First-principles data

When antiperovskite Ca$_3$GeN is calculated with PBEsol, the density of states within about 0.4 eV of the Fermi level is 0.673 states/eV per atom. We ran HSE06 on Bi$_{\mathrm{Si}}$ in Ni$_6$SiSb (space group P4/mmm) (1 in every 4 substituted) and found that its density of states within about 0.4 eV of the Fermi level is 0.392 states/eV per atom. When neutral O$_{\mathrm{i}}$ in Mo$_3$TiS$_8$ (space group Pmm2) (24-atom supercell) is calculated with GFN1-xTB (tight binding), the density of states within about 0.4 eV of the Fermi level is 0.343 states/eV per atom. We ran HSE06 on Mg substituting for Al (next to 4 N) in Al3N2As (space group P63mc) (1 in 24) and found that its density of states within about 0.4 eV of the Fermi level is 0.060 states/eV per atom. We ran LDA on neutral P$_{\mathrm{Cu}}$ (site 2 of 2) in Cu$_2$Zr$_2$GeSiP$_2$ (space group P-4m2) (32-atom supercell) and found that its density of states within about 0.4 eV of the Fermi level is 0.276 states/eV per atom. When Bi$_{\mathrm{Sn}}$ (site 5 of 5) in Sn$_5$Ge$_3$Si$_4$ (space group Pm) (1 in every 10 substituted) is calculated with r2SCAN, the density of states within about 0.4 eV of the Fermi level is 0.178 states/eV per atom. We ran HSE06 on neutral Y$_{\mathrm{Ga}}$ in GaY$_2$Si$_2$ (space group P4/mbm) (30-atom supercell) and found that its density of states within about 0.4 eV of the Fermi level is 0.327 states/eV per atom. When Mg$_{\mathrm{Sn}}$ (site 1 of 3) in ordered Sn$_{1.5}$Si$_{5.5}$C (space group P3m1) (1 in every 9 substituted) is calculated with HSE06, the density of states within about 0.4 eV of the Fermi level is 0.070 states/eV per atom. When BaCu8P4 (space group P-1) is calculated with HISS, the density of states within about 0.4 eV of the Fermi level is 0.219 states/eV per atom. We ran rev-vdW-DF2 on AuPd$_2$RhBa$_6$ (space group R3) and found that its density of states within about 0.4 eV of the Fermi level is 0.587 states/eV per atom. We ran TM on Sc$_7$Y$_7$TeSe$_{13}$ (space group R3) and found that its density of states within about 0.4 eV of the Fermi level is 0.561 states/eV per atom. We ran PBEsol+D3(BJ) on neutral V$_{\mathrm{N}}$ (site 1 of 5) in In$_8$N$_5$As$_3$ (space group P3m1) (48-atom supercell) and found that its density of states within about 0.4 eV of the Fermi level is 0.158 states/eV per atom. We ran r2SCAN on AlInRh$_4$Sc$_2$ (space group P4/mmm) and found that its density of states within about 0.4 eV of the Fermi level is 0.262 states/eV per atom. When famatinite Cu$_3$SbS$_4$ is calculated with HSE06, the density of states within about 0.4 eV of the Fermi level is 0.065 states/eV per atom. We ran LDA on a neutral S vacancy (next to 1 Ga and 3 In) in In5GaS8 (space group I-4) (28-atom cell) and found that its density of states within about 0.4 eV of the Fermi level is 0.179 states/eV per atom. We ran PBEsol on neutral Ge$_{\mathrm{Rh}}$ (14-fold site) in Rh$_3$Mg$_2$Ge$_2$ (space group R-3m) (28-atom supercell) and found that its density of states within about 0.4 eV of the Fermi level is 0.340 states/eV per atom.